Computed values

crystal & symmetry & case & method & result \\
\hline
strontium nickel boride SrNi2B2 & Cmcm & (110) face, outermost layer SrNi2, subsurface 2 B & r2SCAN & Δz of surface Sr (positive away from the slab center) 0.41 angstrom; Δz of surface Ni (positive away from the slab center) -0.13 angstrom \\
La2SnS5 & Pbam & (100) surface, ending in S over S and La & r2SCAN & Δz of surface S (positive away from the slab center) -0.08 angstrom \\
NiRu2Ga3 & Cmmm & (001) surface, ending in half a plane of Ga over NiRu2 & r2SCAN & Δz of surface Ga (positive away from the slab center) -0.23 angstrom \\
intermetallic Th2Pd2In(100) slab & P4/mbm & outermost layer a half layer of In, subsurface Pd & r2SCAN & Δz of surface In (positive away from the slab center) -0.21 angstrom \\
Nb2AlC MAX phase & P63/mmc & (10-10) surface, ending in half a plane of C over Nb2Al & r2SCAN & Δz of surface C (positive away from the slab center) -0.14 angstrom \\
C4H6HgN8(001) slab & I4_1/a & outermost layer a half layer of Hg, subsurface N, 2 N (out of N2H), CN, H (out of N2H), H, H, C, a half layer of Hg and N & r²SCAN+rVV10 & Δz of surface Hg (positive away from the slab center) -1.33 angstrom \\
α-Li2O(110) slab & - & outermost layer Li2O, subsurface Li2O & r2SCAN & Δz of surface Li (positive away from the slab center) -0.03 angstrom; Δz of surface O (positive away from the slab center) -0.10 angstrom \\
GdAl & Cmcm & (110) surface, ending in Gd over Al & r2SCAN & Δz of surface Gd (positive away from the slab center) -0.27 angstrom \\